Simulation summary

When a two-dimensional crystal of NbW₂S₅Se (uniaxial strain of -3% parallel to the shortest primitive vector) is calculated with GFN1-xTB (tight binding), the N(E) within ~0.2 eV of E_F is 0.670 states/eV per atom, the energy relative to the unstrained structure is 8.435 meV/atom and the σ_2D (uniaxial, tensile positive) is -2.961 N/m.

When ZrTa2C3 (space group P-3m1) is calculated with GGA-PBE, the N(E) within ~0.2 eV of E_F is 0.290 states/eV per atom.

We ran GGA-PBEsol on Hg₃SeTe₂ (space group P3m1, #156) (cell parameters taken from Cd₃SeTe₂) and found that its mean NN distance is 2.737 Å and its mean distance between the mercury site and the 4 closest atoms is 2.756 Å.

We ran MACE-MPA-0 (machine-learned potential) on NaLi6BiO6 (space group R-3m) and found that its shear modulus (VRH average) is 29.94 GPa, its modulus of elasticity (Hill average) is 80.54 GPa, its elastic modulus C11 is 133.5 GPa, its elastic modulus C12 is 69.98 GPa, its elastic modulus C13 is 50.15 GPa and its elastic modulus C33 is 174.6 GPa.